Crystal & Space group & Functional & Calculated electronic band gap [eV] \\
\hline
SnHfPb2O6 & P4/mmm, No. 123 & HSE06@PBE & 3.62 \\